Simulation summary

Q: What does PBEsol + Landauer transport give for P impurity at the hcp Ru (20-21)[1-210] symmetric tilt GB (substituted for Ru, areal solute concentration 4.18 atoms/nm²) (remark: the same calculation in r2SCAN missed its lab check on pure metals' clean boundaries; may not be converged)?
A: The solute contribution to the specific grain boundary resistance is 0.226 fΩ m², the RA product is 0.698 fΩ m², the electron reflection coefficient R (mean) is 51.1 % and the conductance per area from the Landauer formula is 0.7311 ×10¹⁵ S/m².

Q: What does PBEsol + Landauer transport give for bcc Mo bicrystal with an asymmetric Σ17 61.9° boundary, (1 -5 5)/(-7 -1 1), containing interstitial O (MLIP stability rank 51/60 (rank 1 most stable), solute coverage 0.71 atoms/nm²) (remark: the same calculation in r2SCAN missed its lab check on pure metals' clean boundaries)?
A: The solute contribution to the specific grain boundary resistance is -0.006 fΩ m², the RA product is 0.893 fΩ m², the R̄ (incident from (1 -5 5) grain) is 51.4 %, the R̄ (incident from (-7 -1 1) grain) is 53.8 % and the conductance per area from the Landauer formula is 0.5892 ×10¹⁵ S/m².